Calculated properties

Within transition-state theory on HSE06-D3(BJ)//r²SCAN+rVV10, the reaction O-H* + Hf(NO3)4 → O-Hf(NO3)3* + HNO3 on a-SiO2 with an OH site density of 4.1 sites/nm² (in-plane cell area 1.45 nm², pressure of the gas 10 Pa) (remark: r2SCAN+rVV10 missed its lab check on sticking probabilities; one patch of a glass that a learned potential made; the slab has a lower form) is found to have a Arrhenius activation energy of the reaction from the adsorbed state (250 °C) of 1.12 eV, a log10 of the rate constant of the reaction from the adsorbed state in s⁻¹ (250 °C) of 3.8, a log10 of the reverse rate constant in s⁻¹ (250 °C) of 7.8 and a log10 of the reaction probability per collision (250 °C) of -4.0. The reaction RuO4 → RuO3* + O* at a full inhibitor layer of hexafluoroacetylacetone (enol) (bound by Hhfac → C5HO2F6* + ½ H2; 2.7 per nm²) on Cu(111) (clean surface) (in-plane cell area 1.48 nm², pressure of the gas 10 Pa) was studied in transition-state theory on optB88-vdW//r²SCAN+rVV10 (remark: not checked against measurements; an unconfirmed saddle; the inhibitors move aside, over an unknown barrier; with estimated vibrations), where its Arrhenius activation energy of the reaction from the adsorbed state (250 °C) equals 1.10 eV, its log10 of the rate constant of the reaction from the adsorbed state in s⁻¹ (250 °C) equals 2.6, its log10 of the reverse rate constant in s⁻¹ (250 °C) equals 10.9 and its log10 of the forward rate per site in s⁻¹, ignoring the reverse reaction (250 °C) equals 2.6. Within transition-state theory on optB88-vdW//r²SCAN+rVV10, the reaction O-H* + Ru(EtCp)2 → O-Ru(EtCp)* + EtCpH (Ru(EtCp)2 = bis(ethylcyclopentadienyl)ruthenium) at a full inhibitor layer of (dimethylamino)trimethylsilane (bound by SiMe3(NMe2) + H* → SiC3H9* + C2H7N; 2.0 per nm²), less one molecule per cell, on β-Si3N4(0001) with 6.0 OH and 6.0 NH per nm² (1.50 nm² cell, gas at 10 Pa) (remark: not checked against measurements; from a constrained structure, not a true saddle; the slab has a lower form; with estimated vibrations) is found to have a Arrhenius activation energy of the reaction from the adsorbed state (250 °C) of 1.22 eV, a log10 of the rate constant of the reaction from the adsorbed state in s⁻¹ (250 °C) of 1.4, a log10 of the reverse rate constant in s⁻¹ (250 °C) of 12.1 and a log10 of the reaction probability per collision (250 °C) of -11.9. The reaction [C6H5N]H* + Mo(NtBu)2(NMe2)2 → [C6H5N]Mo(NtBu)2(NMe2)* + HNMe2 (Mo(NtBu)2(NMe2)2 = bis(tert-butylimido)bis(dimethylamido)molybdenum) at a full inhibitor layer of aniline (bound by aniline + OH* → C6H6N* + H2O; 4.5 per nm²), less one molecule per cell, on a-Al2O3 with an OH site density of 7.2 sites/nm² (in-plane cell area 1.11 nm², pressure of the gas 10 Pa) was studied in transition-state theory on r²SCAN+rVV10 (remark: not checked against measurements; crowded by its periodic images; one patch of a glass that a learned potential made; the slab has a lower form; with estimated vibrations), where its Arrhenius activation energy of the reaction from the adsorbed state (250 °C) equals 2.65 eV, its log10 of the prefactor of the reaction from the adsorbed state in s⁻¹ (250 °C) equals 10.2 and its log10 of the rate constant of the reaction from the adsorbed state in s⁻¹ (250 °C) equals -15.3. Within transition-state theory on rev-vdW-DF2//r²SCAN+rVV10, the reaction CoCp(CO)2 → Co(C5H5)(CO)* + CO* (CoCp(CO)2 = dicarbonyl(cyclopentadienyl)cobalt) at a full inhibitor layer of bis(dimethylamino)dimethylsilane (bound by SiMe2(NMe2)2 → SiC6H17N2* + ½ H2; 1.9 per nm²) on bare Ru(0001) (1.57 nm² cell, gas at 10 Pa) (remark: not checked against measurements; from a constrained structure, not a true saddle; the inhibitors move aside, over an unknown barrier; the rate leaves out the wait in a deeper state, so may be far too fast; the top may be a constrained point on the way into the layer; with estimated vibrations) is found to have a Arrhenius activation energy of the reaction from the adsorbed state (250 °C) of 0.40 eV, a log10 of the rate constant of the reaction from the adsorbed state in s⁻¹ (250 °C) of 8.2, a log10 of the reverse rate constant in s⁻¹ (250 °C) of -9.1 and a log10 of the reaction probability per collision (250 °C) of -5.7. Within transition-state theory on optB88-vdW//r²SCAN+rVV10, the reaction Si(OH)(OtBu)3 → Si(OH)(OtBu)2* + OtBu* (Si(OH)(OtBu)3 = tris(tert-butoxy)(hydroxy)silane) on W(110) (clean surface) (in-plane cell area 1.13 nm², pressure of the gas 10 Pa) (remark: r2SCAN+rVV10 missed its lab check on sticking probabilities; crowded by its periodic images; the adsorbed molecule has a nearly broken bond; with estimated vibrations) is found to have a Arrhenius activation energy of the reaction from the adsorbed state (250 °C) of 0.05 eV and a log10 of the rate constant of the reaction from the adsorbed state in s⁻¹ (250 °C) of 12.3. The reaction OH* + EtOH → OEt* + H2O (EtOH = ethanol) on a-HfO2 with an OH site density of 6.7 sites/nm² (in-plane cell area 1.19 nm², pressure of the gas 10 Pa) was studied in transition-state theory on HSE06-D3(BJ)//r²SCAN+rVV10 (remark: r2SCAN+rVV10 missed its lab check on sticking probabilities; one patch of a glass that a learned potential made), where its Arrhenius activation energy of the reaction from the adsorbed state (250 °C) equals 0.47 eV, its log10 of the rate constant of the reaction from the adsorbed state in s⁻¹ (250 °C) equals 8.4, its log10 of the reverse rate constant in s⁻¹ (250 °C) equals 9.9 and its log10 of the reaction probability per collision (250 °C) equals -0.1.